An O atom (bonded to Ru, and to Ti of the surface; one of 2 alike) of intact adsorbed RuO4 on TiN(111) slab capped by a complete O plane in place of the next N plane, with one O–H bond per three capping O atoms (adsorbed at an areal density of 1.08/nm²) was studied in RPBE ΔSCF on r²SCAN+rVV10 geometries (remark: not checked against measurements; an idealized termination; partly dissociated, with a bond stretched by over 18%; a bond of the surface opens), where its O 1s core-electron binding energy shift (ΔCEBE) relative to O bound to Ru in an isolated RuO₄ molecule once the adsorbate-free substrate's work function is added equals -5.85 eV. Within r²SCAN ΔSCF on HSE06 geometries, an O atom (bonded to 3 Al at 1.79 to 1.84 Å; 2.5 Å from the defect's centre; 5.2 Å into the amorphous Al2O3 from the interface) at an O vacancy (charge -2; 4.4 Å into the amorphous Al2O3 from the interface) in a stack of Al₂O₃ on SiO₂ (both amorphous) (remark: atoms' shifts narrowly missed their lab check; one small model of the interface; includes a wider rearrangement of the stack) is found to have an O 1s core-level shift with respect to the mean binding energy in the interior of a-Al₂O₃ without the defect of -1.27 eV. Within LAK ΔSCF on r²SCAN geometries, an O atom (of a hydroxyl; neighbours Ga at 1.89 Å (which has 4 O), In at 2.17 Å (5 O); H at 0.977 Å; 0.98 Å from the defect) at interstitial H (charge +1; as a hydroxyl; nearest metals Ga at 2.5 Å, Ga at 2.7 Å, In at 2.8 Å, Ga at 3.3 Å and Ga at 3.9 Å) in low-density a-InGaZnO₄ model with ρ = 4.75 g·cm⁻³ (remark: a learned potential made the glass; includes a lasting rearrangement of the glass; without the cell's charged background, about 0.2 eV higher per unit of positive charge) is found to have an O 1s core-level binding energy shift relative to the O average in the defect-free film of 1.54 eV. Within r²SCAN ΔSCF on r²SCAN+rVV10 geometries, an O atom (in CH3O3S; bonded to S; accepting an H bond from O; one of 2 alike) of the adsorbed product of the step OH* + MeSO3H → O3SMe* + H2O on hydroxylated MgO(111), with 13.1 bridging OH per nm² (coverage 1.09 per nm²) (remark: not checked against measurements; the product may have lower forms) is found to have a ΔEB(O 1s) vs. S-bound O in CH3SO3H(g) of -3.23 eV, an initial-state part of the O 1s shift (relative to O bonded to S in gaseous MeSO3H) of -2.05 eV and a final-state (screening) part of the O 1s shift (relative to O bonded to S in gaseous MeSO3H) of -1.18 eV. Within HSE06 ΔSCF on r²SCAN+rVV10 geometries, an O atom (bonded to C, and to 2 Hf of the surface) of intact adsorbed acetic acid on aminated m-HfO₂(001) (3.8 μ-NH₂ nm⁻², 3.8 μ-OH nm⁻²) (adsorbed at an areal density of 0.95/nm²) (remark: not checked against measurements; the surface is metastable, as it has a lower form; at best metastable, as a reacted form is lower; a bond of the surface opens) is found to have a ΔBE(O 1s) vs. O bonded to C in AcOH(g) of -2.26 eV. Within LAK ΔSCF on r²SCAN geometries, an O atom (neighbours Ga at 1.91 Å (which has 5 O), Zn at 2.08 Å (4 O), Zn at 2.09 Å (4 O), In at 2.21 Å (6 O); 2.25 Å from the defect) at an O vacancy (charge +2; the missing O was bonded to 1 In, 1 Ga and 2 Zn; nearest metals Zn at 1.7 Å, In at 2.3 Å, Ga at 2.5 Å, Zn at 3.1 Å and Zn at 3.3 Å) in a-In–Ga–Zn–O with cation ratio In:Ga:Zn = 1:1:2 (remark: not checked against measurements; a learned potential made the glass; includes a lasting rearrangement of the glass; without the cell's charged background, about 0.2 eV higher per unit of positive charge) is found to have an O 1s core-level binding energy shift relative to the O average in the defect-free film of 0.24 eV. Within PBEsol ΔSCF on r²SCAN geometries, a substitutional aluminum impurity at the silicon site next to a substitutional carbon impurity at the oxygen site (Al_{Si}–C_{O}) in alpha-quartz SiO₂ [P3₂21] (charge +1, atom: O with 1 C at 1.29 Å and 1 Si at 1.74 Å, 1.3 Å from the defect) (remark: such values missed their lab check; less sure, as charge may have moved towards the hole) is found to have an O 1s core-level shift relative to the perfect crystal of 2.66 eV. An O atom (bonded to 2 Si at 1.63 Å with an angle of 130°; 0.1 Å into the amorphous Hf0.5Zr0.5O2 from the interface) in a stack of Hf₀.₅Zr₀.₅O₂ on SiO₂ (both amorphous) was studied in HSE06 ΔSCF (remark: atoms' shifts narrowly missed their lab check; one small model of the interface), where its ΔEB(O 1s) referenced to the average line position inside the a-Hf₀.₅Zr₀.₅O₂ layer equals 1.60 eV. Within r²SCAN ΔSCF, an O atom (neighbours Zn at 1.94 Å (which has 3 O), In at 2.13 Å (4 O), In at 2.16 Å (5 O), In at 2.37 Å (5 O); 2.38 Å from the defect) at an O vacancy holding one H (charge +1; as H on metal; the missing O was bonded to 3 In and 1 Zn; nearest metals Zn at 1.8 Å, In at 2.2 Å, In at 2.4 Å, In at 2.6 Å and In at 3.2 Å) in amorphous In-Ga-Zn oxide (In:Ga:Zn = 2:1:2) (remark: not checked against measurements; a learned potential made the glass; without the cell's charged background, about 0.2 eV higher per unit of positive charge) is found to have an O 1s core-level binding energy shift relative to the O average in the defect-free film of 0.12 eV. An O atom (bonded to C and Hf; one of 4 alike) of intact adsorbed Hf(OiPr)4 on hydroxylated α-Al₂O₃ (0001) facet with bridge-bonded OH at a surface concentration of 15.3/nm² (adsorbed at an areal density of 0.73/nm²) was studied in r²SCAN ΔSCF on r²SCAN+rVV10 geometries (remark: not checked against measurements), where its core-level O 1s binding-energy shift (relative to O bonded to C and Hf in gaseous Hf(OiPr)4) equals -0.76 eV, its initial-state part of the O 1s shift (relative to O bonded to C and Hf in gaseous Hf(OiPr)4) equals 0.02 eV and its final-state (screening) part of the O 1s shift (relative to O bonded to C and Hf in gaseous Hf(OiPr)4) equals -0.78 eV. An O atom (of a hydroxyl; neighbours Zn at 1.96 Å (which has 4 O), In at 2.20 Å (4 O), In at 2.23 Å (6 O); H at 0.992 Å; 0.99 Å from the defect) at interstitial H (charge -1; as a hydroxyl; nearest metals Zn at 2.5 Å, Ga at 2.6 Å, In at 2.8 Å, In at 2.9 Å and In at 3.0 Å) in a-In–Ga–Zn–O with cation ratio In:Ga:Zn = 2:3:1 was studied in LAK ΔSCF on r²SCAN geometries (remark: a learned potential made the glass; metals trap two of the electrons, and in HSE06 such forms are almost never as stable as charge +1; includes a lasting rearrangement of the glass; without the cell's charged background, about 0.2 eV higher per unit of positive charge), where its O 1s core-level binding energy shift relative to the O average in the defect-free film equals 0.39 eV. Within r²SCAN ΔSCF, an interstitial hydrogen atom (Hᵢ) in sinoite (Si₂N₂O) (charge -1, atom: O with 2 Si at 1.61 to 1.66 Å, 2.2 Å from the defect) (remark: such values missed their lab check) is found to have an O 1s core-level shift relative to the perfect crystal of -1.49 eV, an initial-state O 1s binding-energy shift with respect to the pristine crystal of -1.37 eV and a screening contribution to the O 1s binding-energy shift with respect to the pristine crystal of -0.12 eV. An O atom (in O3Ru; bonded to Ru) of the adsorbed product of the step RuO4 → RuO3* + O* on bare Cu(111) slab (adsorbed at an areal density of 1.14/nm²) was studied in r²SCAN ΔSCF on r²SCAN+rVV10 geometries (remark: not checked against measurements; the product may have lower forms), where its O 1s core-electron binding energy shift (ΔCEBE) relative to O bound to Ru in an isolated RuO₄ molecule once the adsorbate-free substrate's work function is added equals -5.05 eV, its initial-state part of BE(O 1s) + Φ(adsorbate-free surface) − BE(1s of Ru-bonded O in RuO₄ gas) equals -1.20 eV and its final-state contribution to the O 1s core-level shift relative to O bonded to Ru in gas-phase RuO₄, with the work function of the adsorbate-free surface added equals -3.85 eV. An O atom (neighbours Zn at 1.89 Å (which has 4 O), Zn at 1.90 Å (4 O), Zn at 1.93 Å (4 O)) in amorphous indium-zinc oxide (1:3 In:Zn) (defect-free, melt-quenched sample 3) was studied in LAK ΔSCF on r²SCAN geometries (remark: not checked against measurements; a learned potential made the glass), where its O 1s core-level binding energy shift relative to the O average in the defect-free film equals -0.38 eV. An O atom (bonded to 1 N at 1.54 Å and 2 Al at 1.79 to 1.80 Å; bonded to the added N; 4.3 Å into the amorphous Al2O3 from the interface) at an O vacancy with added N (charge +1; 5.2 Å into the amorphous Al2O3 from the interface) in a stack of Al₂O₃ on In₃GaZn₂O₈ (both amorphous) was studied in PBEsol ΔSCF on HSE06 geometries (remark: atoms' shifts narrowly missed their lab check; one small model of the interface; includes a wider rearrangement of the stack; a final state kept from drawing electrons into an empty level), where its O 1s core-level shift relative to the same atom in the defect-free structure equals 1.62 eV, its initial-state contribution to the O 1s core-level shift relative to the same atom without the defect equals 2.04 eV and its final-state (screening) contribution to the O 1s binding energy shift relative to the same atom in the defect-free structure equals -0.42 eV. Pb on Ga's site in β-Ga2O3 [C2/m] (charge +1, on the Ga site with 6 O at 1.94 to 2.07 Å, atom: O with 2 Ga at 1.86 to 1.97 Å and 1 Pb at 2.11 Å, 2.1 Å from the defect) was studied in HSE06 ΔSCF on r²SCAN geometries (remark: such values missed their lab check), where its O 1s BE shift referenced to the same crystallographic site in the pristine host equals 0.61 eV and its O 1s XPS chemical shift vs. the mean of all oxygen sites in the defect-free crystal equals 0.38 eV. An O atom (neighbours Ga at 1.95 Å (which has 5 O), Zn at 1.96 Å (4 O), Zn at 2.00 Å (4 O), In at 2.20 Å (5 O)) in a-In–Ga–Zn–O with cation ratio In:Ga:Zn = 1:3:2 (defect-free, melt-quenched sample 3) was studied in r²SCAN ΔSCF (remark: not checked against measurements; a learned potential made the glass), where its O 1s core-level binding energy shift relative to the O average in the defect-free film equals 0.06 eV. Within r²SCAN ΔSCF, an O atom (neighbours Ga at 1.84 Å (which has 4 O), Ga at 1.92 Å (4 O), In at 2.25 Å (6 O); 2.44 Å from the defect) at interstitial H (charge -1; as H on metal; nearest metals Ga at 1.6 Å, Ga at 2.5 Å, Ga at 2.5 Å, In at 2.9 Å and Ga at 3.2 Å) in amorphous In-Ga oxide (In:Ga = 1:1) (remark: not checked against measurements; a learned potential made the glass; usually not the lowest form at this charge; without the cell's charged background, about 0.2 eV higher per unit of positive charge) is found to have an O 1s core-level binding energy shift relative to the O average in the defect-free film of 0.33 eV. An O atom (neighbours Ga at 1.84 Å (which has 4 O), Zn at 2.00 Å (4 O), In at 2.25 Å (6 O)) in a-In–Ga–Zn–O with cation ratio In:Ga:Zn = 3:1:2 (defect-free, melt-quenched sample 5) was studied in LAK ΔSCF on r²SCAN geometries (remark: not checked against measurements; a learned potential made the glass), where its O 1s core-level binding energy shift relative to the O average in the defect-free film equals -0.01 eV. Within HSE06 ΔSCF, an O atom (bonded to 1 P at 1.61 Å and 1 Si at 1.61 Å with an angle of 173°; bonded to the added P; 3.8 Å into the amorphous SiO2 from the interface) at a Si dangling bond (backed by three O) with P in place of the Si (charge 0; 3.1 Å into the amorphous SiO2 from the interface) in a stack of SiO₂-on-silicon system with (001) substrate orientation (remark: atoms' shifts narrowly missed their lab check; one small model of the interface) is found to have an O 1s core-level shift relative to the same atom in the defect-free structure of 0.01 eV. Within PBEsol ΔSCF on r²SCAN geometries, a substitutional antimony impurity at the tin site next to a tin vacancy (Sb_{Sn}–V_{Sn}) in tetragonal rutile SnO₂ (charge -3, atom: O with 1 Sb at 1.89 Å and 1 Sn at 1.97 Å, 1.9 Å from the defect) (remark: such values missed their lab check) is found to have an O 1s core-level shift relative to the perfect crystal of -1.80 eV. Within r²SCAN ΔSCF, an O atom (of a hydroxyl; neighbours Ga at 1.91 Å (which has 4 O), Ga at 1.95 Å (5 O); H at 1.016 Å; 1.02 Å from the defect) at interstitial H (charge +1; as a hydroxyl; nearest metals Ga at 2.3 Å, Ga at 2.5 Å, In at 2.7 Å, In at 3.1 Å and In at 3.3 Å) in amorphous indium-gallium oxide (2:1 In:Ga) (remark: a learned potential made the glass; includes a lasting rearrangement of the glass; without the cell's charged background, about 0.2 eV higher per unit of positive charge) is found to have an O 1s core-level binding energy shift relative to the O average in the defect-free film of 1.12 eV. An O atom (bonded to 2 Zr at 1.93 to 1.94 Å with an angle of 157°; 1.2 Å into the amorphous ZrO2 from the interface) in a stack of amorphous ZrO2 on amorphous SiO2 was studied in PBEsol ΔSCF on HSE06 geometries (remark: atoms' shifts narrowly missed their lab check; one small model of the interface), where its ΔEB(O 1s) referenced to the average line position inside the a-ZrO₂ layer equals -0.43 eV, its initial-state (IS) term of the O 1s core-level shift (CLS) with the mean line inside the amorphous ZrO₂ taken as zero equals -0.52 eV and its electronic relaxation contribution to the O 1s BE shift from the average over interior oxygen atoms of the amorphous ZrO₂ equals 0.09 eV. Within r²SCAN ΔSCF on HSE06 geometries, an O atom (bonded to 2 Si at 1.63 to 1.64 Å with an angle of 139°; 2.6 Å from the defect's centre; 1.4 Å into the amorphous Si4O5N2 from the interface) at an O vacancy (charge 0; 1.3 Å into the amorphous Si4O5N2 from the interface) in a stack of Si₄O₅N₂-on-silicon system with (001) substrate orientation (remark: atoms' shifts narrowly missed their lab check; one small model of the interface) is found to have an O 1s core-level shift relative to the same atom in the defect-free structure of -0.28 eV.